DFT results

hydrogenated amorphous silicon, with 10% H (modelled as H12Si108), one Kr atom, at one cell's bottleneck, in a ring of 8 Si atoms, centred 1.65 Å from the nearest atom of the undisturbed glass, closest contact Kr to H 2.54 Å, at the transition state by r2SCAN+rVV10 (remark: a learned potential made the glass; bonds of the glass change; a lower path may be missing) → Bader charge of Kr -0.08 e, largest displacement of an atom of the glass 1.89 Å, strain energy of the glass 3.41 eV, strain energy that stays once the gas is removed 2.05 eV
glassy Ta₂O₅, one Kr atom, most stable site in a single supercell, center 2.34 Å from the nearest unperturbed host atom, shortest guest–host distance d(Kr–O) = 2.70 Å, static by r2SCAN+rVV10 (remark: a learned potential made the glass) → Bader charge of Kr 0.03 e, largest displacement of an atom of the glass 0.37 Å, strain energy of the glass 0.43 eV